PBEsol gives TaRuSb (F-43m) (+1.2% uniaxial strain along [001]) a volume of 19.2 Å^3/atom.